Simulation summary

A Cu_i-Lu_Hf pair in m-HfO2 (ground-state configuration in each charge state) was studied in HSE06 (remark: not checked against measurements), where its transition level above valence band (+1/0) equals 2.73 eV, its pressure coefficient of the transition level's height above the valence band (+1/0) equals -3 meV/GPa and its pressure coefficient of the transition level's depth below the conduction band (+1/0) equals 3 meV/GPa.
indium atom replacing sulfur in a free-standing 1T-HfS2 monolayer was studied in rev-vdW-DF2 (remark: a shallow level, mostly set by the cell's size; depends on the cell's size; such values missed their lab check), where its transition level above valence band (+1/0) equals 1.02 eV, its transition level below conduction band (+1/0) equals 0.20 eV and its transition level relative to the vacuum level (+1/0) equals -5.50 eV.